Computed values

Calculations on an In atom (neighbours O at 2.02, 2.04, 2.10, 2.17 and 2.39 Å; nearest metal Zn at 2.95 Å; 4.6 Å from the defect) at interstitial H (charge 0; as H on metal; nearest metals In at 1.8 Å, Ga at 3.0 Å, Ga at 3.6 Å, Zn at 3.6 Å and Zn at 4.3 Å) in amorphous InGaZnO4 of low density (4.75 g/cm³) with r2SCAN (remark: a learned potential made the glass; the structure isn't a minimum in HSE06; this method's Ga and In couplings were 30 to 70% too small in two measured radicals; the isotropic part lacks core polarization; this form is never the stable one in HSE06) yield an isotropic hyperfine constant A_iso of ¹¹⁵In of -83.1 MHz, an A_min(¹¹⁵In) (hyperfine principal value of smallest magnitude) of -73.4 MHz, a ¹¹⁵In hyperfine interaction along the principal axis of second-strongest coupling of -87.4 MHz and an A_max(¹¹⁵In) (hyperfine principal value of largest magnitude) of -88.4 MHz.